Calculated properties

r2SCAN meta-GGA run on cubic In (001) (P4132, no. 213), 8.1 Å thick film finished: mean nearest-neighbour (NN) spacing = 3.148 Å, z_max − z_min of the slab's atomic positions = 6.990 Å, min. internuclear distance = 3.112 Å
r2SCAN meta-GGA run on SrScSb (P4/nmm), (100) surface, 4.5 Å film finished: mean nearest-neighbour (NN) spacing = 3.044 Å, z_max − z_min of the slab's atomic positions = 2.733 Å, min. internuclear distance = 2.920 Å
r2SCAN meta-GGA run on cubic TaGe (001) (P213, no. 198), 12.7 Å thick film finished: mean nearest-neighbour (NN) spacing = 2.619 Å, z_max − z_min of the slab's atomic positions = 11.40 Å, min. internuclear distance = 2.589 Å
r2SCAN meta-GGA run on orthorhombic VCsO3 (010) (Pbcm, no. 57), 12.1 Å thick film finished: mean nearest-neighbour (NN) spacing = 1.974 Å, z_max − z_min of the slab's atomic positions = 11.01 Å, min. internuclear distance = 1.635 Å